Computed values

Compound	Space group	Theory	Remark	Net moment [μB per atom]	experiment
CsPt50	I4/m	DFT-r2SCAN	the magnetic order is undecided	0.24	-
Hg$_{4}$(HF)(OH)$_{4}$F$_{4}$	P2$_{1}$	r²SCAN+rVV10	-	0.00	-
DySF	P4/nmm	DFT-r2SCAN	4f moments left out	0.00	-
ScAl$_{2}$BO$_{6}$	Pnma	DFT-r2SCAN	-	0.00	-
β-CrAsO$_{4}$	-	DFT-HSE06	the magnetic order is undecided	0.00	-
Hf$_{6}$Ga$_{3}$Ge$_{6}$SiTe$_{2}$	Imm2	r²SCAN+rVV10	-	0.00	-
CaCu$_{3}$Pt$_{2}$Ru$_{2}$O$_{12}$	Pmmn	DFT-r2SCAN	-	0.15	-
CsK3MgI6	R-3c	DFT-r2SCAN	-	0.00	-
ZnO	P42/mnm	DFT-HSE06	-	0.00	ZnO (P63mc): saturation moment per atom = 0.0045 μB (298 K, defect-induced, 480 nm sputtered oxygen-tuned film; thicker films diamagnetic, SQUID magnetometry)
Ni$_{3}$InSnS$_{2}$	C2/m	DFT-r2SCAN	-	0.00	-
Ag4Mg13In2GeTe20	I-4	r²SCAN+rVV10	-	0.00	-
SmAgS$_{2}$	Pnma	DFT-r2SCAN	4f moments left out	0.00	-
Li$_{2}$Ti$_{2}$As$_{2}$O	I4/mmm	DFT-r2SCAN	-	0.00	-
K$_{2}$Y$_{4}$C$_{6}$Te$_{5}$	P-3m1	r²SCAN+rVV10	-	0.00	-
GaTaF$_{6}$	R-3	DFT-r2SCAN	-	0.00	-
CsAgUTeS$_{2}$	Cmcm	r²SCAN+rVV10	the magnetic order is undecided	0.33	-